compound & symmetry & theory & N$_{v}$*K* for electrons (n = 10²⁰ cm⁻³, T = 600 K) & N$_{v}$*K* for holes (p = 10²⁰ cm⁻³, T = 600 K) & ratio of best-axis to polycrystalline power factor (n-type) \\
\hline
PrH3 & I4/mmm & DFT (r2SCAN) & 9.5 & 2.8 & 1.52 \\